crystal; space group; functional; computed least direct gap [eV]
NaLu(SO4)2; I-4; HSE; 7.67